First-principles data

H3O2 [C2/c] was studied in r²SCAN+rVV10, where its vibrational free energy (50 K) equals 220 meV/atom, its vibrational free energy (100 K) equals 219 meV/atom, its vibrational free energy (200 K) equals 212 meV/atom, its vibrational free energy (298 K) equals 202 meV/atom, its vibrational free energy (600 K) equals 149 meV/atom and its vibrational free energy (1000 K) equals 41 meV/atom.